Calculated properties

barium actinium aluminum oxide Ba₂AcAlO₅ (space group I4/mcm, tetragonal) by HSE06 -> formation energy from the elements -3.0 eV atom⁻¹
KBeB₃O₆ (space group C222₁, orthorhombic) by r2SCAN -> formation energy from the elements -2.6 eV atom⁻¹
zinc thorium nitride ZnThN₂ (space group Pnma, orthorhombic) by r2SCAN -> formation energy from the elements -1.1 eV atom⁻¹
lutetium zinc selenide Lu₂ZnSe₄ (space group P6₃mc, hexagonal) by r²SCAN+rVV10 -> formation energy from the elements -1.7 eV atom⁻¹
Ti-Rh-Au compound Ti₃Rh₂Au₂ (space group I4/mmm, tetragonal) by r2SCAN -> formation energy from the elements -0.6 eV atom⁻¹
magnesium titanium tantalum nitride Mg₂Ti₃Ta₄N₉ (space group R3̄m, rhombohedral) by r2SCAN -> formation energy from the elements -1.4 eV atom⁻¹
Be₄Te₃Se (space group I4̄2m, tetragonal) by r2SCAN -> formation energy from the elements -0.6 eV atom⁻¹
PbCe₂ThGe₄O₁₆ (space group P1, triclinic) by r2SCAN -> formation energy from the elements -2.4 eV atom⁻¹
Mn-Pt compound MnPt₄ (space group R3̄m, rhombohedral) by r2SCAN -> formation energy from the elements -0.4 eV atom⁻¹
lithium niobium sulfide LiNb₂S₄ (space group R3̄m, rhombohedral) by optB86b-vdW -> formation energy from the elements -1.3 eV atom⁻¹
Be₂Sn₃Se₃S₃Br₄ (space group P2/m, monoclinic) by r2SCAN -> formation energy from the elements -0.7 eV atom⁻¹
cubic perovskite SrGeO₃ by r2SCAN -> formation energy from the elements -2.4 eV atom⁻¹